- CuAl (space group No. 12), Cl randomly substituted for Cu, 12% of Cu sites, equivalent to 6.0 per 100 total lattice sites: PBEsol (remark: the lattice partly rebuilt itself on relaxing) typical nearest-neighbour Cl–Cl separation 3.93 angstrom, typical nearest-neighbor distance from Cl to Cu 2.82 angstrom, typical nearest-neighbor distance from Cl to Al 2.31 angstrom, typical nearest-neighbour Cu–Cu separation 2.53 angstrom, typical nearest-neighbor distance from Cu to Al 2.45 angstrom, typical nearest-neighbour Al–Al separation 2.75 angstrom